Simulation summary

Ti3MnPd4 in P4/mmm (-2.4% biaxial strain in the (001) plane) was studied in PET-OMat-S (machine-learned potential), where its volume per atom equals 14.9 Å³/atom.
Within r²SCAN, RhAgP2O8 in C2/m (+2% biaxial strain in the (001) plane) is found to have a spin polarization around the Fermi energy of -21.64 %, a highest spin magnetic moment among all atomic sites of 0.439 Bohr magnetons and an average in-plane stress (σxx + σyy)/2 (tensile > 0) of 3.516 GPa.